Computed values

[HSE06] A-type La2O3, Fe_La center, charge +2, spin 7/2, about Cs symmetry, nucleus: La with 7 O at 2.34 to 2.72 Å, 3.41 Å from the atom with the most spin, mean of 2 alike: net spin on the atom (in its Voronoi cell) = 0.000 electrons, net p spin on the atom (in its PAW sphere) = 0.001 electrons, net d spin on the atom (in its PAW sphere) = -0.001 electrons
[HSE06 ΔSCF on r2SCAN+rVV10 geometries] pristine monoclinic ZrO2(-111), O atom (in C3H5O2; bonded to C, and to Zr of the surface; one of 2 alike) of reacted EtCOOH (split into C3H5O2 (on Zr) and H (on O)), coverage 0.75 per nm² (remark: its lab check passed, but had no case like this; other products may be lower): core-level O 1s binding energy (from the vacuum level of the adsorbate-free surface, calibrated to one measured line) = 536.91 eV, core-level O 1s binding-energy shift (relative to the substrate's own line) = 1.73 eV
[HSE06] HfO2 (space group Pca2_1), O_i–Si_Hf pair, charge -1, spin 1/2, about C1 symmetry, nucleus: O with 1 Si at 1.77 Å and 2 Hf at 2.15 to 2.34 Å, 2.48 Å from the atom with the most spin (remark: this charge is never the stable one; the electron may be partly the host's own): net p spin on the atom (in its PAW sphere) = 0.028 electrons
[r2SCAN+rVV10] scandium and molybdenum co-doped Hf0.5Zr0.5O2, monoclinic P21/c polymorph, 12.5% and 6.25% of cation sites respectively, stress-free, one quasi-random Hf13Zr13Sc4Mo2O64 cell (remark: not checked against measurements): Hill bulk modulus = 165 GPa, Hill shear modulus = 93 GPa
[HSE06 on r2SCAN geometries] InGaZnO4 (amorphous, low density, 5.24 g/cm³), H atom (neighbours Zn at 1.65 Å (which has 3 O), Ga at 1.96 Å (3 O); nearest O at 2.52 and 2.55 Å) at an O vacancy with one H 2.1 Å away (charge -1; as H on metal; the missing O was bonded to 2 Ga and 1 Zn; the metals nearest to the vacant site are Ga at 1.4 Å, Ga at 1.4 Å, Zn at 1.9 Å, Ga at 3.8 Å and In at 3.8 Å) (remark: such values missed their lab check, which had only other elements; a learned potential made the glass; metals trap two of the electrons, and in HSE06 such forms are almost never as stable as charge +1): quadrupole coupling C_Q of ²H = 0.042 MHz, field-gradient asymmetry η = 0.61
[HSE06 on r2SCAN geometries] amorphous GaZnO_x (Ga/Zn = 2/1), Ga atom (bonded to 4 O at 1.83 to 1.86 Å), defect-free, quenched sample 6 (remark: such values missed their lab check; a learned potential made the glass): quadrupole coupling C_Q of ⁷¹Ga = 18.8 MHz
[HSE06] β-Ga2O3, V_Ga–S_O pair, charge 0, spin 1/2, on the Ga site with 4 O at a mean 1.84 Å and the O site with 3 Ga at a mean 1.87 Å, about C1 symmetry, nucleus: O with 1 S at 1.60 Å and 1 Ga at 2.02 Å, 1.6 Å from the atom with the most spin (remark: a lower, rearranged state exists): net p spin on the atom (in its PAW sphere) = 0.095 electrons
[ωB97M-V with measured sublimation enthalpies and rev-vdW-DF2's formation energy of the solid] reaction Cu(P(CH3)3)(acac)(g) + 3/2 [Al(N(CH3)2)3]2(g) → CuAl2(s) + Al(N(CH3)2)2(acac)(g) + P(CH3)3(g) + 7/2 HN(CH3)2(g) + 7/2 CH3NCH2(g), acac: acetylacetonate (remark: this method missed its lab check): reaction enthalpy at 298 K = 6.56 eV
[r²SCAN] zinc-blende SiGe (space group F-43m), interstitial F next to interstitial O, an ordered alloy, charge +1, Cs symmetry, atom: the defect's O, with 1 Si and 1 Ge as neighbours: on-site force constant (stiffest axis, with all other atoms held) = 41.9 eV/Å², on-site force constant (middle axis, with all other atoms held) = 11.2 eV/Å², on-site force constant (softest axis, with all other atoms held) = 2.25 eV/Å²
[PBEsol] Rh (space group Fm-3m), Sn randomly substituted for Rh, 2.9 per 100 lattice sites: density of states at the Fermi level = 1.2 states/(eV atom)
[HSE06] HfZrO4 (space group Pc), La on Zr's site next to W on Hf's site, polar orthorhombic phase, Hf and Zr in alternate (001) planes, charge 0, spin 1/2, about C1 symmetry, nucleus: O with 1 W at 1.94 Å, 1 Zr at 2.24 Å and 1 Hf at 2.25 Å, 1.94 Å from the atom with the most spin: principal ¹⁷O hyperfine value (smallest in size) = 8.77 MHz, principal ¹⁷O hyperfine value (middle in size) = 9.89 MHz, principal ¹⁷O hyperfine value (largest in size) = -18.2 MHz, core-polarization part of the isotropic ¹⁷O hyperfine coupling = 4.90 MHz
[r²SCAN] amorphous Ga-Zn oxide (Ga:Zn = 5:1), O atom (bonded to 3 Ga; 3.28 Å from the defect) at an O vacancy (charge 0; the missing O was bonded to 3 Ga; nearest metals Ga at 1.5 Å, Ga at 1.5 Å, Ga at 2.0 Å, Ga at 3.2 Å and Zn at 3.3 Å) (remark: such values missed their lab check; a learned potential made the glass): quadrupole coupling C_Q of ¹⁷O = 5.06 MHz, field-gradient asymmetry η = 0.57
[harmonic transition-state theory on r2SCAN+rVV10//rev-vdW-DF2] surface reaction Si3H8* → SiH3SiH2SiH2* + H* over NiSi(111) (Ni/Si termination) at an iPr-dad coverage of 0.6 per nm², 1.54 nm² cell, iPr-dad: 1,4-diisopropyl-1,4-diazabutadiene (remark: the same calculation in rev-vdW-DF2 missed its lab check on clean surfaces' barriers; an adsorbed state may be short-lived; getting through the layer probably has a higher barrier; no saddle, as the path falls straight to the products): log10 of the forward rate constant in s⁻¹ (200 °C) = 13.0, log10 of the forward rate constant in s⁻¹ (300 °C) = 13.1, log10 of the forward rate constant in s⁻¹ (400 °C) = 13.1
[r²SCAN] NbSi2 (space group P6_222), vacancy-assisted Co migration, on Nb's site, paired with a vacancy of Nb: Bader charge of Co (in the lowest state) = -0.14 e, magnetic moment of Co (in the lowest state) = 0.25 μB, relaxation volume (in the lowest state) = -12.9 Å³, shortest Co-Si distance (in the lowest state) = 2.49 Å, shortest Co-Nb distance (in the lowest state) = 3.17 Å
[r²SCAN] amorphous InGaO_x (In/Ga = 3/1), O atom (bonded to 3 In and 1 Ga; 2.65 Å from the defect) at an O vacancy (charge +2; the missing O was bonded to 2 In and 2 Ga; nearest metals Ga at 2.0 Å, Ga at 2.1 Å, In at 2.6 Å, In at 2.7 Å and In at 3.6 Å) (remark: not checked against measurements; a learned potential made the glass; without the cell's charged background, about 0.2 eV higher per unit of positive charge; with the core hole its sign may differ): initial-state O 1s binding-energy shift (relative to its element's mean in the defect-free film) = 0.70 eV, initial-state O 1s binding-energy shift (relative to the same atom without the defect) = 0.15 eV
[r²SCAN] PdSi (space group Pnma), free-standing (100) nanofilm (thickness 1.68 nm), 24 atomic layers, both faces Si-terminated and cut 0.97 Å above the next Pd layer (remark: not checked against measurements): excess energy over the bulk crystal (0 K) = 0.181 eV/atom, excess energy per nominal surface area (0 K) = 1.64 J/m²
[PBEsol at r2SCAN's lattice] θ-Al2O3, Si_Al–N_O pair, charge 0, at a 4-fold site of O, Cs symmetry, local vibrational mode: the only one, shared by the defect's N and Si (remark: its lab check passed, but had no case like this): harmonic wavenumber = 1015 cm-1
[PBEsol on HSE06 geometries] wurtzite AlN (space group P6_3mc), Mg_Al–Mg_Al pair, charge -1, spin 1/2, about Cs symmetry, nucleus: Mg with 4 N at 2.00 to 2.07 Å, part of the defect, 2.07 Å from the atom with the most spin: quadrupole coupling eQVzz/h of ²⁵Mg = 8.41 MHz, net spin on the atom (in its Voronoi cell) = 0.010 electrons
[a mean-field microkinetic model on rev-vdW-DF2 (worse than guessing on published processes)] thermal atomic layer deposition of Pt on Pt(111) from Pt(CH2CHCH2)2 and HCHO, with Pt(CH2CHCH2)2 dosed first, doses: 10 Pa for 2 s then 100 Pa for 10 s, with 5 s purges (remark: this model missed its lab check; the precursor already loosens a ligand as it lands; the model has no sink for the precursor's carbon, so any that stays limits growth; unlimited, CVD-like growth from an endless supply of gas, with solid C favoured): net Pt growth per cycle (100 °C) = 64 atoms/nm², net Pt growth per cycle (200 °C) = 18000 atoms/nm², net Pt growth per cycle (400 °C) = 20 atoms/nm²
[r²SCAN] cubic Y2O3, O_i–Hf_Y pair, charge +1, C1 symmetry, atom: the defect's O, with 1 O, 1 Hf and 2 Y as neighbours: on-site force constant (stiffest axis, with all other atoms held) = 27.8 eV/Å², on-site force constant (middle axis, with all other atoms held) = 13.4 eV/Å², on-site force constant (softest axis, with all other atoms held) = 4.99 eV/Å²
[HSE06 (partly with r2SCAN force constants) + T-matrix and Boltzmann transport] 4H-SiC (space group P63mc), interstitial Ti, 4H polytype, charge +2, 2 unpaired electrons, no free-carrier scattering, 1e20 defects/cm³, averaged over directions (remark: the same calculation in r2SCAN missed its lab check on dopants that give free carriers; the defect's scattering is probably a little low; leaves out scattering by the defect's spin or reorientation; from a small supercell, whose images affect the defect strongly): lattice thermal conductivity at 300 K (with only the defect's force-constant change, as if it had no mass) = 301 W/(m K)
[HSE06] interstitial O near the interface of SiO2 on 4H-SiC(11-20), 1.1 Å into the 4H-SiC from interface 2, bonded to 2 Si at charge 0, bonded to 2 Si at charge -2 (remark: one site in one model; shallow levels aren't counted; its rebonding leaves an atom further out short of a bond; the defect moves or rebonds away from this site; its depth differs with its charge): stable charge with the Fermi level at the VBM of 4H-SiC = 0.00 e, stable charge with the Fermi level at the CBM of 4H-SiC = -2 e
[optB88-vdW//rev-vdW-DF2] the reaction Ir(C2H4)2(acac)* → Ir(CH3C(O)CC(CH3)O)(C2H4)2* + H* on Ir(211) precovered with 2.2 Si per nm², 1.82 nm² cell, acac: acetylacetonate (remark: the same calculation in rev-vdW-DF2 missed its lab check on clean surfaces' barriers; an adsorbed state may be short-lived): activation barrier from the adsorbed reactant = 0.79 eV
[r2SCAN+rVV10] β-Si3N4(0001) with no adsorbed species, band of the N-C stretch of CH2 bonded to C and N (mixed with the N-C stretch of CH3 bonded to N; the highest in wavenumber of 4 such; one mode per cell) at the reacting site after the step Hf(NEtMe)4 → Hf(NEtMe)3* + NEtMe*, 1.5 nm² cell (remark: the product may have lower forms): mean length of the stretching bonds = 1.452 Å, Cartesian force constant between the bond's two atoms (along the bond) = 18.6 eV/Å², share of the named motion in the band = 43 %
[r²SCAN] amorphous Ti47N33O20 with one Ti atom replaced by Hf, mean over sites (remark: not checked against measurements; a learned potential made the glass; sites were chosen for an easy hop of the host's atom): binding energy to a neighbouring Ti vacancy (positive if they attract) = 0.29 eV, barrier to hop into a neighbouring Ti vacancy = 0.92 eV, activation energy of the vacancy hop relative to Ti's own (barrier difference less binding) = -0.29 eV
[harmonic transition-state theory on r2SCAN+rVV10//rev-vdW-DF2] SiH3N(CH3)2* → N(CH3)2* + SiH3* on silicon-terminated C54-TiSi2(111) with 17.6 preadsorbed Ti/nm², 1.36 nm² cell (remark: the same calculation in rev-vdW-DF2 missed its lab check on clean surfaces' barriers; the program warned about an electronic state; an adsorbed state may be short-lived; it may split as it lands; may be too fast, as any rise to the separated fragments isn't counted): log10 of the forward rate constant in s⁻¹ (200 °C) = 11.1, log10 of the forward rate constant in s⁻¹ (300 °C) = 11.5, log10 of the forward rate constant in s⁻¹ (400 °C) = 11.7
[ωB97X-D3(BJ)] transition state of the gas-phase protolysis SiH2(N(CH3)2)(OH) + H2O → SiH(N(CH3)2)(OH)2 + H2, singlet path: Si-H distance (breaking bond) = 1.78 Å, Si-H Mayer bond order (breaking bond) = 0.49, H-O distance (breaking bond) = 1.14 Å, H-O Mayer bond order (breaking bond) = 0.53, Si-O distance (forming bond) = 1.88 Å, Si-O Mayer bond order (forming bond) = 0.66
[r²SCAN] amorphous In-Ga oxide (In:Ga = 1:1), O atom (bonded to 1 In and 2 Ga; 3.35 Å from the defect) at an O vacancy (charge 0; the missing O was bonded to 2 In and 1 Ga; nearest metals Ga at 1.6 Å, In at 2.0 Å, In at 2.3 Å, In at 3.6 Å and In at 3.7 Å) (remark: not checked against measurements; a learned potential made the glass; with the core hole its sign may differ): initial-state O 1s binding-energy shift (relative to its element's mean in the defect-free film) = 0.33 eV, initial-state O 1s binding-energy shift (relative to the same atom without the defect) = -0.02 eV
[RPBE] Ti5Si3 (space group P6_3/mcm), V_Ti–N_i pair, vacancy on the 4d Ti site (remark: not checked against measurements; a lower pair with a displaced host atom isn't counted; only metastable, as the same atoms are lower as a pair): formation energy relative to that of N's most stable site (extreme Ti-rich limit, where a native defect costs no energy) = 6.51 eV, formation energy relative to that of N's most stable site (extreme Si-rich limit, where a native defect costs no energy) = 5.08 eV, formation energy relative to that of N's most stable site (chemical potentials midway between their two extremes) = 5.79 eV
[r²SCAN] amorphous oxide with a metal composition of In:Ga:Zn = 2:1:1, Ga atom (bonded to 4 O; 1.80 Å from the defect) at an O vacancy (charge +2; the missing O was bonded to 2 Ga and 1 Zn; nearest metals Ga at 1.8 Å, Zn at 1.9 Å, Ga at 2.7 Å, Ga at 2.7 Å and Ga at 3.4 Å) (remark: not checked against measurements; a learned potential made the glass; without the cell's charged background, about 0.2 eV higher per unit of positive charge; with the core hole its sign may differ): initial-state Ga 1s binding-energy shift (relative to its element's mean in the defect-free film) = 0.27 eV, initial-state Ga 1s binding-energy shift (relative to the same atom without the defect) = 0.16 eV
[G0W0@ωB97X-D3(BJ)//ωB97X-D3(BJ)] gaseous Ge(OH)(iPr-amd), name: (N,N'-diisopropylacetamidinato)(hydroxo)germanium: binding energy of occupied level 1 (counted from the highest, with levels of like energy grouped) = 8.2 eV, binding energy of occupied level 2 (counted from the highest, with levels of like energy grouped) = 8.3 eV, binding energy of occupied level 3 (counted from the highest, with levels of like energy grouped) = 10.2 eV, binding energy of occupied level 4 (counted from the highest, with levels of like energy grouped) = 10.6 eV, binding energy of occupied level 5 (counted from the highest, with levels of like energy grouped) = 11.6 eV, binding energy of occupied level 6 (counted from the highest, with levels of like energy grouped) = 11.8 eV
[HSE06] diamond cubic Si, Te_Si–Ge_Si pair, charge +1, spin 1/2, about C3v symmetry, nucleus: Si with 3 Si at 2.33 to 2.34 Å and 1 Te at 2.64 Å, 4.39 Å from the atom with the most spin, mean of 3 alike (remark: probably depends on the cell's size; sensitive to the k-mesh; the isotropic part lacks core polarization): isotropic ²⁹Si hyperfine coupling a = -8.85 MHz, axial ²⁹Si hyperfine coupling b (A∥ = a + 2b) = -8.79 MHz